We ran DD-PBE0 on HSE06 geometries on interstitial N in wurtzite GaN [P63mc] (charge +1, spin 1, about Cs symmetry, nucleus: Ga with 4 N at 1.92 to 1.95 Å, 4.58 Å from the atom with the most spin, mean of 2 alike) (remark: the isotropic part lacks core polarization) and found that its A_iso(⁶⁹Ga) is 6.96 MHz and its dipolar hyperfine coupling T(⁶⁹Ga) (A∥ = A_iso + 2T) is 0.92 MHz.
We ran ωB97X-D3(BJ) on gaseous W(O)Me2⁻ (doublet, anion of: dimethyloxotungsten) and found that its Hirshfeld charge q(W) is 0.11 e, its Hirshfeld charge q(O) is -0.45 e, its Hirshfeld charge per methyl ligand is -0.33 e, its Hirshfeld spin population on the W atom is 0.94, its Hirshfeld spin population on the O atom is -0.02 and its Hirshfeld spin population on each methyl ligand is 0.04.
When the (211) surface of NbAl3 [I4/mmm] (outer planes as cut: Al/Nb/Al/Al at depths of 0.0/0.4/0.8/1.3 Å, axes: 3.8 × 3.8 × 8.6 Å) is calculated with rev-vdW-DF2 (remark: not checked against measurements), the surface formation energy (at mid-range chemical potentials) is 2.29 J/m^2, the surface formation energy (Al-poor limit) is 2.24 J/m^2 and the surface formation energy (Al-rich limit) is 2.35 J/m^2.
We ran r²SCAN on O substituting for As at the Ga core of a 30° Shockley partial in gallium(III) arsenide [F-43m, #216] (Burgers vector 1/6⟨112⟩, line along ⟨110⟩, glide plane (111), core structure: glide set, with its core atoms paired along the line, one defect per 16.0 Å of line) (remark: this method missed its lab check in Si) and found that its binding energy to the dislocation in charge state 0 (positive = attractive) is 0.86 eV.
We ran r²SCAN on HSE06 geometries on Zr incorporated on the Al sublattice in sapphire (aluminum oxide) (charge -1, spin 1, about C3 symmetry, nucleus: Al with 6 O at 1.84 to 1.97 Å, 4.76 Å from the atom with the most spin, mean of 3 alike) and found that its spin density integrated over the atom's Voronoi cell is 0.002 electrons.
We ran B2GP-PLYP-D3(BJ)//ωB97X-D3(BJ) on the gas-phase ion-pair formation e⁻ + RhCp(cod) → RhCp⁻ + cod⁺ + e⁻ (cod: 1,5-cyclooctadiene) (remark: not checked against measurements; the double hybrid and the other functionals disagree) and found that its 0 K thermochemical threshold energy is 12.09 eV.
When the reaction Ru(tmm)(CO)3 → Ru(tmm)(CO)2* + CO* (Ru(tmm)(CO)3 = tricarbonyl(trimethylenemethane)ruthenium) at a full inhibitor layer of hexanethiol (bound by HexSH → C6H13S* + ½ H2; 5.7 per nm²) on Ru(0001) (clean surface) (in-plane cell area 1.57 nm²) is calculated with r²SCAN+rVV10 (remark: not checked against measurements; a spectator ligand has slipped on or left its metal; the inhibitors move aside, over an unknown barrier), the reaction energy with the products still adsorbed, referenced to the separated reactants is 1.01 eV.
We ran r²SCAN ΔSCF on the O atom (of those within 4 Å) whose 1s level changes most at an O vacancy holding one H (charge +1) in amorphous InGaZnO4 (cooled at 3 K/ps) (remark: not checked against measurements; a learned potential made the glass; without the cell's charged background, about 0.2 eV higher per unit of positive charge; some sites include a lasting rearrangement of the glass) and found that its mean O 1s core-level binding-energy shift over 21 sites (relative to the O mean in the defect-free film) is -0.07 eV, its O 1s binding energy minus its mean over O atoms in the defect-free film, lowest of 21 sites is -1.18 eV, its highest O 1s core-level shift among 21 sites, relative to the mean O 1s binding energy of the defect-free film is 0.89 eV, its chemical shift of the O 1s binding energy with respect to its average in the defect-free film, averaged over the 3 O atoms bound to 2 In and 1 Ga is -0.25 eV and its chemical shift of the O 1s binding energy with respect to its average in the defect-free film, averaged over the 3 O atoms bound to 1 In and 2 Ga is 0.50 eV.
When S incorporated on the O sublattice in alpha-quartz silicon dioxide [P3221, #154] (charge +1, spin 1/2, about C1 symmetry, nucleus: O with 2 Si at 1.62 Å, 2.93 Å from the atom with the most spin) is calculated with HSE, the isotropic ¹⁷O HFCC is -9.36 MHz, the ¹⁷O anisotropic hfi parameter (A∥ − a)/2 is -3.70 MHz, the nuclear quadrupole coupling constant of ¹⁷O is -5.27 MHz, the quadrupole asymmetry parameter is 0.26, the spin density integrated over the atom's Voronoi cell is 0.022 electrons and the l = 0 projected spin population in the atom's PAW sphere is 0.001 electrons.
We ran r²SCAN on GaN (P63mc) with Mg on 6.25% of the Ga sites (2.7×10²¹ cm⁻³) (periodic array of neutral dopants, at the undoped r2SCAN lattice, no spin-orbit coupling) (remark: not checked against measurements) and found that its Fermi level depth below the valence band maximum (undoped host, rigid-band approximation, same hole concentration) is 0.269 eV and its N(E_F) of the undoped host with rigid bands at the same hole concentration is 1.6e+22 per eV per cm³.
We ran rev-vdW-DF2 on SiBr3Cl adsorbed on the (10-12) facet of NbSi2 with Si as the terminating layer and found that its change in zero-point vibrational energy (ZPVE) upon adsorption is 0.02 eV, its Bader charge on the adsorbate (net) is -0.04 e, its work function change upon adsorption at one adsorbate per 1.53 nm² is -0.08 eV and its upper end of the adsorbate's harmonic vibrational spectrum is 562 cm^-1.
We ran r²SCAN on an O atom (bonded to 2 In and 2 Zn at 1.93 to 2.15 Å) in amorphous InZnO_x (In/Zn = 1/1) (undefected host, quenched structure no. 3) (remark: such values missed their lab check; a learned potential made the glass) and found that its NQCC C_Q for ¹⁷O is 2.78 MHz and its η (EFG) is 0.21.
We ran ωB97X-D3(BJ) on gaseous V(SH)3 (name: tris(sulfanyl)vanadium) and found that its Hirshfeld charge q(V) is 0.33 e, its least positive Hirshfeld charge on one sulfanyl ligand is -0.12 e, its most positive Hirshfeld charge on one sulfanyl ligand is -0.10 e, its Hirshfeld spin population on the V atom is 2.02, its lowest Hirshfeld spin population on one sulfanyl ligand is -0.02 and its highest Hirshfeld spin population on one sulfanyl ligand is 0.00.
We ran rev-vdW-DF2 on freestanding BiOCl monolayer with one O vacancy and found that its thermodynamically stable charge state with the Fermi level at mid-gap is 2 e.
We ran r²SCAN with half a core hole on an O atom (neighbours Ga at 1.82 Å (which has 4 O), Ga at 1.83 Å (4 O), Zn at 2.11 Å (4 O)) in amorphous InGaZnO_x (In/Ga/Zn molar ratio 1/3/2) (quenched sample no. 2, free of defects, convolved with a 1 eV broadening function, energies calibrated on the observed peak of ZnO) (remark: such values missed their lab check; a learned potential made the glass) and found that its photon energy of the 5th of 5 absorption maxima at the oxygen K edge is 545.8 eV.
We ran r²SCAN on the H–H complex (H_i–H_i) in cuprite (copper(I) oxide) (charge 0, C1 symmetry, atom: the defect's H nearest to O, with 1 O as neighbours) (remark: the structure may be metastable in r2SCAN; the defect has a further local mode, which wasn't calculated) and found that its largest eigenvalue of the on-site force-constant matrix (all other atoms held fixed) is 39.7 eV/Å², its on-site IFC (intermediate axis, other atoms fixed) is 3.06 eV/Å², its on-site IFC (softest axis, other atoms fixed) is 1.04 eV/Å² and its ΔZPE (H − D, harmonic approximation) is 83 meV.
We ran PBEsol on HSE06 geometries on the B–Mn complex (B_Si–Mn_i) in diamond cubic silicon [Fd-3m, #227] (charge 0, spin 2, about Cs symmetry, nucleus: Si with 4 Si at 2.35 to 2.36 Å, 4.8 Å from the atom with the most spin, mean of 2 alike) (remark: the isotropic part lacks core polarization) and found that its A_iso(²⁹Si) is -3.65 MHz and its anisotropic ²⁹Si hyperfine constant b (A∥ = a + 2b) is -1.02 MHz.
We ran ωB97M-V//ωB97X-D3(BJ) on the gas-phase dissociation SnMe3(SMe) → SnMe2(SMe) + CH3 (remark: not checked against measurements) and found that its BDE at 0 K is 2.90 eV.
We ran ωB97M-V//ωB97X-D3(BJ) on the gas-phase EI fragmentation pathway PbF2 + e⁻ → PbF + F⁺ + 2e⁻ (remark: not checked against measurements) and found that its 0 K thermochemical threshold energy is 21.84 eV.
When interstitial Na in wurtzite CdSe [P63mc] is calculated with DD-RSH-CAM, the nearest-neighbour Na–Se distance, charge state +1 is 2.86 Å.
When ion-pair production in the gas phase (e + MoCl5(OH) → MoCl5⁺ + OH⁻ + e) is calculated with ωB97M-V//ωB97X-D3(BJ) (remark: not checked against measurements), the 0 K thermochemical threshold energy is 9.46 eV.
When the step running along the [3-31] direction on the (110) facet of molybdenum disilicide (C11b structure, unreconstructed, one layer high, from the vicinal (5 4 -3) surface with terraces 10.2 Å wide) is calculated with RPBE on rescaled PBEsol geometries (remark: the same calculation in r2SCAN+rVV10 missed its lab check), the step energy per repeat unit along the edge is 867 meV and the step energy per unit length is 109.6 meV/Å.
When the gas-phase formation of SiHI2OCHO and H2 from SiH2I2 and HCOOH by protonolysis is calculated with r²SCAN-D4//ωB97X-D3(BJ), the reaction enthalpy ΔH_r (298 K) is -73.4 kJ/mol.
We ran scalar-relativistic r²SCAN on an isolated pair of neutral Cl and Kr atoms (lowest electronic state found, positive if the Kr end is positive) and found that its net electric dipole at a pair distance of 0.5 Å is 1.11 D, its net electric dipole at a pair distance of 0.6 Å is 1.42 D, its net electric dipole at a pair distance of 0.7 Å is 1.14 D, its net electric dipole at a pair distance of 0.8 Å is 0.79 D, its net electric dipole at a pair distance of 0.9 Å is 0.59 D and its net electric dipole at a pair distance of 1 Å is 0.47 D.